DFT results

Calculations on a defect pair of an interstitial Cu atom and a substitutional C impurity at the O site in sapphire (alumina) (charge 0, spin 1/2, about C1 symmetry, nucleus: O with 4 Al at 1.88 to 2.14 Å and 1 Cu at 2.10 Å, 2.1 Å from the atom with the most spin) with DFT-HSE06 yield a site-projected net spin of p character (PAW sphere) of 0.024 electrons.
With DFT-HSE06, we obtain for a substitutional Ir impurity at the Zr site in m-zirconia (charge +3, spin 2, about C1 symmetry, nucleus: O with 1 Ir at 1.98 Å and 3 Zr at 2.21 to 2.46 Å, 1.98 Å from the atom with the most spin) a site-projected net spin of p character (PAW sphere) of 0.104 electrons.
With DFT-HSE06, we obtain for a defect pair of a substitutional Zn impurity at the In site and a substitutional Hf impurity at the In site in bixbyite indium oxide in #206 (charge +1, spin 1/2, on the In site with 6 O at a mean 2.19 Å and the In site with 6 O at a mean 2.19 Å, about C1 symmetry, nucleus: O with 1 Zn at 2.08 Å and 3 In at 2.24 to 2.43 Å, with the most spin) (remark: a lower, rearranged state exists) a site-projected net spin of p character (PAW sphere) of 0.443 electrons.
With DFT-HSE06, we obtain for Co on Ga's site in InGaZnO4 in P2/m (Ga and Zn ordered in rows, charge -1, spin 3/2, about Cs symmetry, nucleus: O with 1 Ga at 1.85 Å, 2 Zn at 1.95 to 2.19 Å and 1 Co at 2.02 Å, 2.02 Å from the atom with the most spin, mean of 2 alike) a site-projected net spin of p character (PAW sphere) of 0.030 electrons.